DFT results

compound & space group & system & functional & remark & result \\
\hline
MnFePt6 & Fm-3m & - & PBEsol & not the ground state & density of states within about 0.4 eV of the Fermi level 0.879 states/eV per atom; spin polarisation near the Fermi level -4.35 %; largest spin moment on one atom 3.690 μB \\
AlBNSb & R3m, #160 & (11$\bar{2}$0) surface, 6.8 Å thin film & PBEsol & - & surface energy 0.58 J/m² \\
tetragonal PbTiO3 & P4mm & neutral O vacancy (next to 2 Ti), 30-atom cell, from the pure elements & PBEsol & - & defect formation energy 4.95 eV \\
MgPbO$_{2}$ & P4/nmm, #129 & (100) surface, 8.0 Å thin film & PBEsol+D3(BJ) & - & ionization potential 4.26 eV \\